r²SCAN+rVV10 run on Bi1 La4 Se3 in Pmmm finished: La 5d PDOS per atom integrated over occupied states = 2.1, La 4f PDOS per atom integrated over occupied states = 0.2, La 4f-band center vs. E_F (occupied states) = -2.10 eV, Bi 6s PDOS per atom integrated over occupied states = 1.5, Bi 6s-band center vs. E_F (occupied states) = -11.00 eV, Bi 6p PDOS per atom integrated over occupied states = 3.6
DFT (r2SCAN) run on Gd2 Mg1 O2 Se2 in P4₂/nmc finished: Gd 5d PDOS per atom integrated over occupied states = 1.3, band center ε_5d − E_VBM of occupied Gd states = -3.29 eV, Gd 4f PDOS per atom integrated over occupied states = 7.1, band center ε_4f − E_VBM of occupied Gd states = -3.65 eV, O 2p PDOS per atom integrated over occupied states = 4.8, band center ε_2p − E_VBM of occupied O states = -3.05 eV
DFT (r2SCAN) run on Pd1 Sb1 Sc1 in P6₃mc finished: Sb 5p PDOS per atom integrated over occupied states = 3.9, Sb 5p-band center vs. E_F (occupied states) = -4.04 eV
DFT (r2SCAN) run on Ba2 Ge1 in Fm3̄m finished: Ba 5p PDOS per atom integrated over occupied states = 6.0, band center ε_5p − E_VBM of occupied Ba states = -14.10 eV, Ge 4s PDOS per atom integrated over occupied states = 1.7, band center ε_4s − E_VBM of occupied Ge states = -7.00 eV, Ge 4p PDOS per atom integrated over occupied states = 4.4, band center ε_4p − E_VBM of occupied Ge states = -0.84 eV
DFT (r2SCAN) run on ordered PdSn₀.₂₅Ge₀.₇₅ in Pm finished: Ge 4s PDOS per atom integrated over occupied states = 1.5, Ge 4s-band center vs. E_F (occupied states) = -8.83 eV, Ge 4p PDOS per atom integrated over occupied states = 2.6, Ge 4p-band center vs. E_F (occupied states) = -3.82 eV
DFT (r2SCAN) run on Ca1 Ce2 Pb3 Pt2 Rh1 in Amm2 finished: Pt 5d PDOS per atom integrated over occupied states = 9.0, Pt 5d-band center vs. E_F (occupied states) = -3.29 eV, Pb 6s PDOS per atom integrated over occupied states = 1.6, Pb 6s-band center vs. E_F (occupied states) = -8.95 eV, Pb 6p PDOS per atom integrated over occupied states = 2.7, Pb 6p-band center vs. E_F (occupied states) = -2.59 eV
DFT (r2SCAN) run on Mg2CuAgAs2 in Pm finished: Cu 3d PDOS per atom integrated over occupied states = 9.8, Cu 3d-band center vs. E_F (occupied states) = -3.96 eV, Ag 4d PDOS per atom integrated over occupied states = 9.8, Ag 4d-band center vs. E_F (occupied states) = -6.15 eV, As 4s PDOS per atom integrated over occupied states = 1.8, As 4s-band center vs. E_F (occupied states) = -11.59 eV
DFT (r2SCAN) run on anti-ThCr2Si2-type La₂BiO₂ finished: La 5d PDOS per atom integrated over occupied states = 1.3, La 5d-band center vs. E_F (occupied states) = -3.93 eV, La 4f PDOS per atom integrated over occupied states = 0.2, La 4f-band center vs. E_F (occupied states) = -3.35 eV, Bi 6s PDOS per atom integrated over occupied states = 1.8, Bi 6s-band center vs. E_F (occupied states) = -10.26 eV
DFT (r2SCAN) run on Ca1 Cr1 N4 Nb2 in Cmcm finished: Cr 3d PDOS per atom integrated over occupied states = 4.6, Cr 3d-band center vs. E_F (occupied states) = -3.54 eV, Nb 4d PDOS per atom integrated over occupied states = 3.4, Nb 4d-band center vs. E_F (occupied states) = -4.27 eV, N 2p PDOS per atom integrated over occupied states = 4.2, N 2p-band center vs. E_F (occupied states) = -5.30 eV
DFT (r2SCAN) run on Ag1 Pd3 Sn4 Y2 in P4̄m2 finished: Y 4d PDOS per atom integrated over occupied states = 2.0, Y 4d-band center vs. E_F (occupied states) = -2.04 eV, Pd 4d PDOS per atom integrated over occupied states = 9.3, Pd 4d-band center vs. E_F (occupied states) = -3.48 eV, Ag 4d PDOS per atom integrated over occupied states = 9.7, Ag 4d-band center vs. E_F (occupied states) = -5.35 eV
DFT (r2SCAN) run on Al1 Au4 In2 Sr1 in R3̄m finished: Al 3p PDOS per atom integrated over occupied states = 2.3, Al 3p-band center vs. E_F (occupied states) = -4.63 eV
DFT (r2SCAN) run on Al1 Ga1 Nb1 Zn1 in I4̄m2 finished: Nb 4d PDOS per atom integrated over occupied states = 4.7, Nb 4d-band center vs. E_F (occupied states) = -1.93 eV, Zn 3d PDOS per atom integrated over occupied states = 9.9, Zn 3d-band center vs. E_F (occupied states) = -7.20 eV, Ga 4s PDOS per atom integrated over occupied states = 1.1, Ga 4s-band center vs. E_F (occupied states) = -6.39 eV
r²SCAN+rVV10 run on F6 H1 Ru1 in P1̄ finished: Ru 4d PDOS per atom integrated over occupied states = 5.2, band center ε_4d − E_VBM of occupied Ru states = -4.42 eV, H 1s PDOS per atom integrated over occupied states = 0.3, band center ε_1s − E_VBM of occupied H states = -8.54 eV, F 2p PDOS per atom integrated over occupied states = 5.4, band center ε_2p − E_VBM of occupied F states = -3.55 eV
DFT (r2SCAN) run on Ga2 Ir1 La1 Ru1 in I4̄m2 finished: Ir 5d PDOS per atom integrated over occupied states = 8.0, Ir 5d-band center vs. E_F (occupied states) = -2.63 eV, Ga 4s PDOS per atom integrated over occupied states = 1.1, Ga 4s-band center vs. E_F (occupied states) = -7.09 eV, Ga 4p PDOS per atom integrated over occupied states = 2.1, Ga 4p-band center vs. E_F (occupied states) = -2.98 eV
DFT (r2SCAN) run on Cu3 Mg4 Pd1 in P4/mmm finished: Pd 4d PDOS per atom integrated over occupied states = 9.7, Pd 4d-band center vs. E_F (occupied states) = -3.31 eV, Cu 3d PDOS per atom integrated over occupied states = 9.9, Cu 3d-band center vs. E_F (occupied states) = -3.11 eV
DFT (r2SCAN) run on Fe2 Ga3 Y1 in Cmcm finished: Ga 4p PDOS per atom integrated over occupied states = 2.4, Ga 4p-band center vs. E_F (occupied states) = -3.48 eV
DFT (r2SCAN) run on ordered Ba₀.₇₅Ca₀.₂₅Mg in P4/mmm finished: Ba 5p PDOS per atom integrated over occupied states = 6.0, Ba 5p-band center vs. E_F (occupied states) = -14.24 eV
DFT (r2SCAN) run on Mn2Al5 in C2/m finished: Mn 3d PDOS per atom integrated over occupied states = 5.8, Mn 3d-band center vs. E_F (occupied states) = -2.65 eV, Al 3p PDOS per atom integrated over occupied states = 2.3, Al 3p-band center vs. E_F (occupied states) = -4.25 eV
DFT (r2SCAN) run on Cu1 Ni1 Zn2 in P4/mmm finished: Ni 3d PDOS per atom integrated over occupied states = 9.1, Ni 3d-band center vs. E_F (occupied states) = -1.89 eV, Cu 3d PDOS per atom integrated over occupied states = 9.8, Cu 3d-band center vs. E_F (occupied states) = -3.45 eV, Zn 3d PDOS per atom integrated over occupied states = 10, Zn 3d-band center vs. E_F (occupied states) = -7.68 eV
r²SCAN+U run on Ag1 O11 P3 V2 in C2/c finished: O 2p PDOS per atom integrated over occupied states = 5.0, band center ε_2p − E_VBM of occupied O states = -4.76 eV
DFT (r2SCAN) run on Pd12In3Sb in P4/mmm finished: Sb 5s PDOS per atom integrated over occupied states = 1.6, Sb 5s-band center vs. E_F (occupied states) = -9.74 eV, Sb 5p PDOS per atom integrated over occupied states = 3.0, Sb 5p-band center vs. E_F (occupied states) = -4.86 eV
DFT (r2SCAN) run on MgAl3SiO6(BO3) in Pnma finished: Al 3p PDOS per atom integrated over occupied states = 0.7, band center ε_3p − E_VBM of occupied Al states = -3.98 eV, Si 3p PDOS per atom integrated over occupied states = 0.9, band center ε_3p − E_VBM of occupied Si states = -4.13 eV, B 2p PDOS per atom integrated over occupied states = 1.1, band center ε_2p − E_VBM of occupied B states = -4.91 eV
DFT (r2SCAN) run on Nd2 O12 S3 in C2/c finished: Nd 5d PDOS per atom integrated over occupied states = 1.1, band center ε_5d − E_VBM of occupied Nd states = -4.11 eV, S 3p PDOS per atom integrated over occupied states = 1.2, band center ε_3p − E_VBM of occupied S states = -6.13 eV, O 2p PDOS per atom integrated over occupied states = 4.8, band center ε_2p − E_VBM of occupied O states = -2.78 eV
r²SCAN+rVV10 run on Fr1 P1 Ra1 in Pnma finished: P 3p PDOS per atom integrated over occupied states = 4.9, band center ε_3p − E_VBM of occupied P states = -0.68 eV
r²SCAN+U run on Mn1 Na4 O6 Te1 in C2 finished: Mn 3d PDOS per atom integrated over occupied states = 5.2, band center ε_3d − E_VBM of occupied Mn states = -2.38 eV, Te 5s PDOS per atom integrated over occupied states = 0.7, band center ε_5s − E_VBM of occupied Te states = -10.12 eV, Te 5p PDOS per atom integrated over occupied states = 1.3, band center ε_5p − E_VBM of occupied Te states = -6.12 eV
r²SCAN+rVV10 run on Al1 As1 S4 in I222 finished: Al 3p PDOS per atom integrated over occupied states = 1.6, As 4s PDOS per atom integrated over occupied states = 1.4, band center ε_4s − E_VBM of occupied As states = -12.57 eV, As 4p PDOS per atom integrated over occupied states = 2.7, S 3p PDOS per atom integrated over occupied states = 4.5, band center ε_3p − E_VBM of occupied S states = -2.18 eV
DFT (r2SCAN) run on La1 O1 Rh1 Sb1 in P4/nmm finished: Sb 5s PDOS per atom integrated over occupied states = 1.6, Sb 5s-band center vs. E_F (occupied states) = -10.41 eV, Sb 5p PDOS per atom integrated over occupied states = 3.4, Sb 5p-band center vs. E_F (occupied states) = -3.83 eV, O 2p PDOS per atom integrated over occupied states = 4.7, O 2p-band center vs. E_F (occupied states) = -4.59 eV
DFT (r2SCAN) run on Cl7 Nb3 in Cmce finished: Nb 4d PDOS per atom integrated over occupied states = 3.8, band center ε_4d − E_VBM of occupied Nb states = -3.21 eV, Cl 3p PDOS per atom integrated over occupied states = 5.3, band center ε_3p − E_VBM of occupied Cl states = -4.56 eV
DFT (r2SCAN) run on Nb4 P3 in Cmcm finished: Nb 4d PDOS per atom integrated over occupied states = 4.4, Nb 4d-band center vs. E_F (occupied states) = -3.08 eV, P 3p PDOS per atom integrated over occupied states = 3.5, P 3p-band center vs. E_F (occupied states) = -4.58 eV
DFT (r2SCAN) run on Co3 Ge1 Zr2 in P6₃/mmc finished: Zr 4d PDOS per atom integrated over occupied states = 3.2, Zr 4d-band center vs. E_F (occupied states) = -2.47 eV, Co 3d PDOS per atom integrated over occupied states = 7.9, Co 3d-band center vs. E_F (occupied states) = -1.84 eV, Ge 4s PDOS per atom integrated over occupied states = 1.4, Ge 4s-band center vs. E_F (occupied states) = -9.78 eV
DFT (r2SCAN) run on Nb3 O10 Sr2 Tl1 in P4/mmm finished: O 2p PDOS per atom integrated over occupied states = 4.9, band center ε_2p − E_VBM of occupied O states = -2.15 eV
DFT (r2SCAN) run on MgAg6Al6 in P6/mmm finished: Ag 4d PDOS per atom integrated over occupied states = 9.8, Ag 4d-band center vs. E_F (occupied states) = -5.86 eV, Al 3p PDOS per atom integrated over occupied states = 2.7, Al 3p-band center vs. E_F (occupied states) = -4.20 eV